Calculated properties

clean tungsten (110) versus OH-terminated amorphous SiO2 (4.1 OH/nm²), initial uptake of HfCl4 after the inhibitor butanoic acid (100 Pa; a layer with a one-molecule gap in each cell wherever it stays), at 10 Pa precursor
functional: transition-state theory on rev-vdW-DF2//r2SCAN+rVV10 (no better than guessing on published processes)
remark: this method missed its lab check on sticking probabilities; first steps on ideal surfaces, not a film's selectivity; one patch of a glass that a learned potential made; the slab has a lower form; this approach missed its lab check on selectivity; uptake on SiO2 is rough; uptake on W(110) is rough
base-10 logarithm of the uptake rate on W(110) relative to SiO2 at 150 °C: 0.0
base-10 logarithm of the uptake rate on W(110) relative to SiO2 at 250 °C: 0.0